Calculated properties

We ran RPBE on Y diffusion in Rh (bulk) (remark: the same calculation in r2SCAN missed its lab check) and found that its E(substitutional Y) − E(most stable Y state there) is 0.00 eV and its energy of the Y_Rh–v_Rh pair above the most favourable Y configuration there is 1.24 eV.